When the band of the bend of SiH bonded to three Si (4 modes per cell) at the reacting site after the step O-H* + MoO2Cl2 → O-MoO2Cl* + HCl on Si(100)-(2×1) with 0.5 ML OH and 0.5 ML H (one of each on every dimer, OH all on one side of the row) (in-plane cell area of 1.2 nm²) is calculated with r2SCAN+rVV10 (remark: the product may have lower forms), the intensity-weighted band center in the harmonic approximation is 618 1/cm and the ν̃_harm with H replaced by ²H is 456 1/cm.
We ran r2SCAN+rVV10 on the band of the torsion of OH bonded to Si (one mode per cell) at the reacting site after the step O-SiH3* + H2O → O-SiH2(OH)* + H2 (earlier: SiH3(NiPr2) binds at O-H and loses NiPr2 as HNiPr2) on SiO$_{2}$(101) (α-cristobalite, 4.9 single silanols/nm²) (in-plane cell area of 1.6 nm²) (remark: such values missed their lab check in r2SCAN+rVV10; the product may have lower forms; less sure, as it couples to atoms that were held) and found that its harm. freq. is 610 1/cm and its ν̃_harm with H replaced by ²H is 457 1/cm.
When the band of the symmetric N-H stretch of NH2 bonded to Si (one mode per cell) at the reacting site after the step Mo(CO)6 → Mo(CO)5* + CO on β-Si3N4(0001) with 6.0 NH2 and 6.0 NH per nm² (1.5 nm² cell) is calculated with rev-vdW-DF2 (remark: such values missed their lab check in r2SCAN+rVV10; the product may have lower forms), the harm. freq. is 3389 1/cm.
We ran DFT-r2SCAN on a N–H defect pair (N$_\text{i}$–H$_\text{i}$) in monoclinic HfO$_{2}$ (charge 0, C1 symmetry, local vibrational mode: the highest of 4, mainly a stretch of N-H) and found that its harm. freq. is 3398 1/cm, its harmonic vibrational frequency of the deuterated defect (H → D) is 2482 1/cm and its harmonic vibrational frequency with the defect's ¹⁴N replaced by ¹⁵N is 3391 1/cm.
When C on the O site in sapphire (Al$_{2}$O$_{3}$) (charge +3, C1 symmetry, local vibrational mode: the highest of 2) is calculated with PBEsol at r2SCAN's lattice (remark: its lab check passed, but had no case like this), the harm. freq. is 1027 1/cm.